{"formula": "Cs5PtAu3", "sg": "Cmcm", "xc": "r2SCAN", "magnetic moment per atom [μB/atom]": 0.00}
{"formula": "NaLi(BF4)2", "sg": "Ima2", "xc": "r2SCAN0", "magnetic moment per atom [μB/atom]": 0.00}
{"formula": "SrCa2Ti2O7", "sg": "I4/mmm, no. 139", "xc": "r2SCANh", "magnetic moment per atom [μB/atom]": 0.00}
{"formula": "BaPd3Pb2", "sg": "P6/mmm", "xc": "r2SCAN", "magnetic moment per atom [μB/atom]": 0.00}